Computed values

[vdW-DF-cx] B1 O16 P3 Sb4 (No. 8): mean atomic volume = 12 Å³ per atom
[DFT (r2SCAN)] Hf1 O6 Ti2 (No. 60), neutral O vacancy (V_O), μ_O at the O-rich limit: formation energy = 5.8 eV
[r2SCAN+rVV10] As2 Ir2 La1(1 1 1) surface (No. 129): E_vac − E_F = 4.3 eV
[DFT (r2SCAN)] ordered ScMg1.5Hg1.5 (No. 193): average energy of a set of vacancies = 1.38 eV
[the study of a defect (r2SCAN+rVV10, against HSE06's band edges)] Ag2 Ge1 Hg1 S2 Se2 (No. 5), Li on the Hg site (Li_Hg): formation energy of the defect with the Fermi level at mid-gap, under growth conditions that favour it = 0.38 eV
[r2SCANh] O4 W1 Zn1 (No. 13): computed minimum direct band gap = 4.24 eV, computed band gap in the presence of spin-orbit coupling = 4.19 eV, D_calc = 7.96 g/cm^3, ΔE vs. competing phases = -56 meV atom⁻¹; vs experiment: density = 7.87 g/cm³
[DFT (r2SCAN)] MoCr7 (R-3m), no spin: computed band gap E_g = 0.0 eV
[r2SCAN+rVV10] VOBr (Pmmn): shear modulus μ = 27 GPa, E-modulus = 68 GPa
[r2SCANh] BGO (Bi4Ge3O12): formation energy from the elements = -1.6 eV per atom
[r2SCAN+rVV10] Sc1 Si1 V1 (No. 71): average surface energy γ_avg of the Wulff particle = 1.701 J m⁻², dominant facet family's share of the equilibrium crystal shape (ECS) area = 48 %, flatness of the minimum-surface-energy crystal shape = 1.48, degree of elongation of the equilibrium particle shape = 1.03, equilibrium crystal shape (ECS) sphericity Ψ = 0.88, formation energy ΔE_f for a 5 nm crystallite = -0.422 eV per atom
[DFT (r2SCAN)] Ni2GeSi (P21/m), interstitial Fe: change in total magnetic moment of the cell on adding one Fe atom = 0.00 μ_B
[HSE06+D3] As7 Sb1 Se4 Te8 (No. 160), spin polarization neglected: D_calc = 6.54 g/cm^3